DFT results

compound; symmetry; case; method; remark; result
NbN (niobium nitride); P-6m2; oxygen trapped by the nitrogen vacancy, O neighboring 6 Nb and 2 N, vacancy creation included, reference states: O2(g) for added O, elemental nitrogen for removed N; r2SCAN; not checked against measurements; "E_sol (no ZPE) -1.38 eV; solution energy E_sol including zero-point energy -1.35 eV"
K atom dissolved interstitially in amorphous SnO2; -; q = +1, E_F = E_g/2 above the VBM, average of the lowest-energy sites of all cells; HSE06 on r2SCAN geometries; "not checked against measurements; a learned potential made the glass"; solution energy referenced to the isolated K atom -3.78 eV
Ir atom dissolved interstitially in amorphous Y2O3; -; q = +1, E_F = E_g/2 above the VBM, average of the lowest-energy sites of all cells; HSE06 on r2SCAN geometries; "not checked against measurements; a learned potential made the glass; the glass settled further in some cells"; solution energy referenced to the isolated Ir atom -5.17 eV
amorphous Si30B8O72 (borosilicate glass, 4 B : 15 Si); -; one H2O molecule, at the minimum-energy site of one simulation cell, centre 2.54 Å from the closest atom of the guest-free glass, closest contact H···O = 2.02 Å; r2SCAN on r2SCAN+rVV10 geometries; "not checked against measurements; the glass is a bond-switching model"; incorporation energy E_inc (free-gas reference, negative means bound) -0.42 eV
organosilica glass (SiCOH) with equimolar CH3 and Si (model composition Si22C22O33H66); -; one NO molecule, at the minimum-energy site of one simulation cell, centre 2.16 Å from the closest atom of the guest-free glass, closest contact N···H = 2.45 Å; PBE0-D3(BJ) on r2SCAN+rVV10 geometries; "not checked against measurements; the glass is a bond-switching model; the search can miss sites where the gas takes an electron or reacts"; incorporation energy E_inc (free-gas reference, negative means bound) -0.17 eV
ZrB2 (zirconium diboride); P6/mmm; platinum dopant on a boron site, Δμ_i ≤ 0 and vacancy E_f ≥ 0 as the only bounds on the rich limits, no limits from other compounds; RPBE on r2SCAN geometries; "not checked against measurements; may not be converged with the cell's size"; "dissolution energy of Pt from bulk Pt (Zr-rich) 2.05 eV; dissolution energy of Pt from bulk Pt (B-rich) 3.55 eV"
W2C; P-31m; interstitial O, most stable site, O next to 4 W and 3 C, O taken from O2 gas; PBEsol on rescaled r2SCAN geometries; not checked against measurements; "E_sol (no ZPE) -0.31 eV; E_sol incl. r2SCAN ZPE -0.26 eV"
an extra Si atom in amorphous TiN; -; relaxed from the largest voids, mean over sites; PBEsol on r2SCAN geometries; "not checked against measurements; a learned potential made the glass; the glass settled further at some sites"; incorporation energy with respect to bulk Si 0.10 eV